Calculated properties

When fluorinated HfO2(001) (monoclinic), 7.6 bridging F nm⁻², after adsorption of 5.7 HF nm⁻² (1.05 nm² surface cell) is calculated with r2SCAN+rVV10 (remark: a rebuilt layer, which a real surface needn't reach; from a provisional projection; the starting surface has a lower form), the mean H-O ICOHP for added H bonded to 1 O is -9.19 eV and the average covalent bond order ICOBI between H and O for newly added H bonded to 1 O is 0.74.
When a Ga atom (bonded to 5 O; 3.64 Å from the defect) at an O vacancy holding one H (charge +1; as H on metal; the missing O was bonded to 1 In, 1 Ga and 1 Zn; nearest metals Ga at 1.8 Å, Zn at 2.1 Å, In at 2.4 Å, Zn at 3.0 Å and Ga at 3.5 Å) in amorphous InGaZnO4 is calculated with HSE06 on r2SCAN geometries (remark: such values missed their lab check; a learned potential made the glass; includes a lasting rearrangement of the glass), the gallium-71 quadrupolar coupling C_Q is -13.9 MHz.
We ran rev-vdW-DF2 on surface-bound C6H6 on the (111) facet of molybdenum (surface cell area 1.55 nm²) and found that its work function for an areal density of 0.6 adsorbates per nm² is 3.92 eV, its Bader net charge per adsorbed species (mean) at 0.6/nm² is -1.10 e, its work function for an areal density of 1.3 adsorbates per nm² is 3.67 eV, its Bader net charge per adsorbed species (mean) at 1.3/nm² is -1.18 e, its work function for an areal density of 1.9 adsorbates per nm² is 3.47 eV and its Bader net charge per adsorbed species (mean) at 1.9/nm² is -1.24 e.
We ran ωB97M-V/SMD//B3LYP-D4 on the aqueous cleavage of the Si-H bond of SiH3-H by HF2⁻ (3 further explicit waters, etchant at 1 mol/L, associative path) (remark: this method missed its lab check; the change with temperature is unreliable) and found that its effective activation Gibbs energy at 80 °C (maximum rise above the lowest preceding minimum, reactants included) is 76.6 kJ/mol and its common logarithm of the transition-state theory (TST) rate per bond per second in 1 molar etchant at 80 °C is 1.5.
We ran RPBE//rev-vdW-DF2 on an adlayer of CO on Ru(10-15) (1.35 nm² cell) (remark: the surface itself rearranges) and found that its mean adsorption energy (per adsorbate, negative for favorable adsorption) at a surface density of 16.2 nm⁻² is -0.72 eV.
We ran HSE06 on r2SCAN+rVV10 geometries on polar orthorhombic (Pca21) ZrO2 with Ca on 3.12% of the cation sites and compensating vacancies on 1.56% of the O sites (+3% biaxial strain relative to the polar phase's (001) plane, lowest-energy orientation for this phase, one Zr31CaO63 SQS cell) (remark: not checked against measurements) and found that its calculated Eg (counting any defect levels) is 5.08 eV.
When the silicon recoil atom in Si (Fd-3m) (coordination 4 Si, 144-atom box, 0 K, recoil angle ≈3° to [210] and 38° to a PKA-to-neighbor bond vector, impact parameter b = 1.4 Å for Si 3.6 Å ahead) is calculated with r2SCAN molecular dynamics (remark: not checked against measurements; may be too low, as the damage wasn't relaxed; from the kinematics of one head-on collision with a free atom), the threshold H ion energy for any lasting displacement damage is 123 eV, the threshold He ion energy for any lasting displacement damage is 37.6 eV, the threshold B ion energy for any lasting displacement damage is 20.4 eV, the threshold F ion energy for any lasting displacement damage is 17.0 eV, the threshold Ar ion energy for any lasting displacement damage is 16.9 eV and the threshold As ion energy for any lasting displacement damage is 20.7 eV.
We ran harmonic transition-state theory on optB88-vdW//rev-vdW-DF2 on CCHCHCCHC* dissociation into CHCCHCHC* and C* on Rh(111) with 3.0 preadsorbed I atoms per nm² (surface cell area 1.01 nm²) (remark: the same calculation in rev-vdW-DF2 missed its lab check on clean surfaces' barriers) and found that its log10(k1/s⁻¹), forward step, T = 200 °C is -1.1, its log10(k1/s⁻¹), forward step, T = 300 °C is 1.3, its log10(k1/s⁻¹), forward step, T = 400 °C is 3.0 and its base-10 logarithm of the per-site reverse rate constant in s⁻¹ at 300 °C and unit coverages is 1.2.